GGA-PBEsol gives Pt3 V2 (space group Immm) a computed energy band gap of 0.00 eV.